DFT results

r²SCANh run on Be7PbGe8P16 (P-4) finished: calculated energy gap = 0.0 eV